First-principles data

formula	system	functional	remark	result
clean Si(111)-2×2 with adatoms	band of the Si-Si stretch of SiH3 bonded to Si (mixed with the Si-Si stretch of SiH2 bonded to two Si; motion of the slab's own bonds; one mode per cell) at the reacting site after the step Si2H6(g) → Si2H5* + H* (at an adatom and the nearest rest atom (bare Si and bare Si)), simulation cell of 1.5 nm²	DFT (PBEsol)	the product may have lower forms	harmonic vibrational frequency 387 1/cm
α-cristobalite SiO2(101) with a single-silanol density of 4.9 nm⁻²	band of the skeletal bend at CH bonded to two C and Hf (the lower in wavenumber of 2 such; 2 modes per cell) at the reacting site after the step O-H* + Hf(MeCp)2Me(OMe) → O-Hf(MeCp)2(OMe)* + CH4, simulation cell of 1.6 nm²	DFT (PBEsol)	such values missed their lab check in r2SCAN+rVV10; the product may have lower forms	intensity-weighted centroid of the harmonic frequencies 608 1/cm